Computed values

cobalt aluminide (CoAl) in Pm-3m, V_Co–F complex, F coordination: 1 Co + 4 Al; DFT-r2SCAN (remark: run without spin, though r2SCAN would give the crystal moments); shortest F-Co interatomic distance: 2.03 Å; shortest F-Al interatomic distance: 2.09 Å; F offset from the closest perfect-lattice Co position (a vacancy): 0.95 Å